Calculated properties

4H-SiC [P63mc] by DFT (PBEsol) → relative energy E_rel (reference: R3m structure) -0.01 meV/atom